Within DFT-PBEsol, wurtzite BP in P63mc (+1.6% (11-20) biaxial strain) is found to have a strain component in the direction normal to (11-20) of -0.318 %.
Within DFT-PBEsol, yuanjiangite (AuSn) (-0.8% (11-20) biaxial strain) is found to have a strain component in the direction normal to (11-20) of 0.940 %.
α-GeTe in R3m (+3% biaxial strain in the (11-20) plane) was studied in DFT-PBEsol, where its strain component in the direction normal to (11-20) equals -1.251 %.
T2-MgAl2C2 in P-3m1 (-0.8% biaxial strain in the (11-20) plane) was studied in DFT-PBEsol, where its strain component in the direction normal to (11-20) equals 0.339 %.